{"compound": "CaLaFeTiO6", "space_group": "#7", "system": "temperature: 300 K", "method": "r2SCAN+U", "frequency at 50% cumulative lattice thermal conductivity [cm^-1]": 62, "frequency at 90% cumulative lattice thermal conductivity [cm^-1]": 259}
{"compound": "LiVO2(TeO3)", "space_group": "#19", "method": "r²SCAN", "average phonon frequency of the Li atoms [cm^-1]": 330, "average phonon frequency of the V atoms [cm^-1]": 388, "average phonon frequency of the Te atoms [cm^-1]": 181, "average phonon frequency of the O atoms [cm^-1]": 430}
{"compound": "cadmium sulphide", "space_group": "#186", "system": "valence-band holes", "method": "r2SCAN with spin–orbit coupling", "S (600 K, doping 1e+18 cm⁻³) [μV/K]": 679, "S (600 K, doping 1e+19 cm⁻³) [μV/K]": 481, "S (600 K, doping 1e+20 cm⁻³) [μV/K]": 286, "S (600 K, doping 1e+21 cm⁻³) [μV/K]": 114}
{"compound": "MgZnSeS", "space_group": "R3m", "method": "r²SCAN", "average volume per atom [Å³/atom]": 22.8}
{"compound": "SrRhGe3", "space_group": "#107", "method": "r²SCAN", "SC transition temperature (mu star = 0.10) [K]": 1.1, "SC transition temperature (mu star = 0.16) [K]": 0.24}
{"compound": "BaCa3Te4", "space_group": "#194", "method": "HSE06", "high-frequency dielectric constant": 5.72, "refraction index": 2.39, "double refraction": 0.063, "below-bandgap Fresnel reflectance": 0.168, "αe [Å³ per formula unit]": 40.2}
{"compound": "SrMg2CrN4", "space_group": "#31", "method": "r2SCAN with spin–orbit coupling", "undoped Seebeck coefficient at 900 K [μV/K]": 195}
{"compound": "chalcopyrite AgGaS2", "space_group": "I-42d", "method": "r²SCAN", "mean CLTE (100 K) [×10⁻⁶ K⁻¹]": 2.9, "mean CLTE (200 K) [×10⁻⁶ K⁻¹]": 6.1, "mean CLTE (300 K) [×10⁻⁶ K⁻¹]": 7.2, "mean CLTE (400 K) [×10⁻⁶ K⁻¹]": 7.7, "mean CLTE (500 K) [×10⁻⁶ K⁻¹]": 7.9, "mean CLTE (700 K) [×10⁻⁶ K⁻¹]": 8.2, "experiment": "linear thermal expansion coefficient 3.33 10⁻⁶/K (chalcopyrite, 301 K, average over axes, X-ray powder diffraction)"}
{"compound": "Ba2IrCu", "space_group": "#160", "method": "r²SCAN", "temperature coefficient of resistance (TCR) at room temperature [% per K]": 0.34, "resistivity ρ at T = 77 K [μΩ-cm]": 4.6, "ρ_wire (8 nm, 300 K, best of three axes) [μΩ-cm]": 43, "300 K current-weighted mean free path of conduction electrons [nm]": 29, "τ_Drude (300 K) [fs]": 50, "electron thermal conductivity ke at room temperature (WF law) [W m-1 K-1]": 34}
{"compound": "C8H4O4Sn", "space_group": "#5", "method": "r2SCAN and r2SCAN+rVV10", "largest linear electro-optic coefficient [pm/V]": 3.65, "maximum electro-optic figure of merit n³r [pm/V]": 21.7, "max. EO figure of merit n³r/εr (εr parallel to the field) [pm/V]": 3.10}
{"compound": "Ba2CuO2Br", "space_group": "#166", "method": "r2SCAN and r2SCAN+rVV10", "high-frequency dielectric constant": 3.65, "ε_ion": 4.32, "refraction index": 1.91, "double refraction": 0.076, "below-bandgap Fresnel reflectance": 0.098, "αe [Å³ per formula unit]": 17.2}
{"compound": "MgMn2F6", "space_group": "R-3", "system": "at 300 K", "method": "r2SCAN+U", "κL along a in a single 100 nm grain [W m-1 K-1]": 1.9, "lattice contribution to the thermal conductivity along b within one grain of size 100 nm [W m-1 K-1]": 1.9, "lattice thermal conductivity κL of an individual 100 nm crystallite along the c axis [W m-1 K-1]": 3.4}